Formula	Space group	Case	Theory	Remark	Energy of formation [eV]
MoPt3	I4/mmm	neutral Pt vacancy (site 1 of 2), 36-atom cell, Pt-rich	SevenNet-l3i5 (machine-learned potential)	-	1.16
In₅AlAs₆	C2	neutral As-on-In antisite (site 4 of 5), 36-atom supercell, referenced to the pure elements	GGA-PBEsol	-	1.59
Hf2Zr5NbN8	P2/m	neutral Nb-on-Zr antisite (site 2 of 2), 32-atom cell, from the pure elements	r2SCAN+D3(BJ)	doubtful: it includes the strain energy of another functional's geometry	1.74
RhPdCu₆	P4/mmm	neutral Rh-on-Pd antisite, 32-atom supercell, referenced to the pure elements	r²SCAN	-	0.58
Zr₄TiNbN₆	P3m1	neutral N vacancy defect (site 6 of 6), 48-atom supercell, referenced to the pure elements	HSE06	doubtful: it includes the strain energy of another functional's geometry	3.15
LaRuRhAs₂	I-4m2	neutral Ru self-interstitial, 25-atom supercell, referenced to the pure elements	GGA-PBEsol	-	2.09
Li3VF6	C2/c	neutral Li vacancy (site 5 of 5), 60-atom cell, from the pure elements	WC	doubtful: it includes the strain energy of another functional's geometry	2.69
Pb₃SnSeTe₃	Pmm2	neutral Te-on-Sn antisite, 32-atom supercell, referenced to the pure elements	BLYP	doubtful: it includes the strain energy of another functional's geometry	1.59
Hf5CN4	I4/mmm	neutral N vacancy (site 1 of 2), 50-atom cell, from the pure elements	BEEF-vdW	doubtful: it includes the strain energy of another functional's geometry	3.33
LaScAl2	Fm-3m	neutral Sc-on-Al antisite, 32-atom cell, from the pure elements	HSE06	doubtful: it includes the strain energy of another functional's geometry	0.86
ordered In₀.₅Al₀.₅As₀.₂₅Sb₀.₇₅	Pm	neutral As-on-Al antisite (next to 1 As and 3 Sb), 32-atom supercell, referenced to the pure elements	HSE06	doubtful: it includes the strain energy of another functional's geometry	1.84
ordered Ga₀.₃₇₅Al₀.₆₂₅P₀.₁₂₅As₀.₈₇₅	Pm	neutral Al vacancy defect (site 3 of 5), 32-atom supercell, referenced to the pure elements	GGA-PBEsol	-	3.97
BaAu₃Si	R3	neutral Si vacancy defect, 35-atom supercell, referenced to the pure elements	r²SCAN	doubtful: it includes the strain energy of another functional's geometry	1.34
SrMoNiP₂	I-4m2	neutral Ni self-interstitial, 25-atom supercell, referenced to the pure elements	HSE06	doubtful: it includes the strain energy of another functional's geometry	1.19
PtPdCu6	P4/mmm	neutral Pd vacancy, 32-atom cell, from the pure elements	r²SCAN	-	1.88
Al₅N₄P	I-4m2	neutral N vacancy defect (site 1 of 2), 50-atom supercell, referenced to the pure elements	PET-OMat-S (machine-learned potential)	-	4.47